| Crystal | Symmetry | System | Functional | Vibrational energy ħω of O in the fixed host (lowest of three modes) [meV] | Vibrational energy ħω of O in the fixed host (middle of three modes) [meV] | Vibrational energy ħω of O in the fixed host (highest of three modes) [meV] |
|---|---|---|---|---|---|---|
| titanium carbide | Fm-3m | O at a vacancy trap on the C sublattice, oxygen with 6 Ti in its first coordination shell | r²SCAN | 50 | 50 | 50 |